Simulation summary

ordered In0.25Al0.75P0.25As0.75 (#25)
functional: HSE
lattice constant a: 4.052 Å
lattice constant b: 4.052 Å
lattice constant c: 11.47 Å

NaTbS2 (#166), (11-20) face, slab thickness = 4.0 Å
functional: PBEsol+SOC
electron affinity: 4.12 eV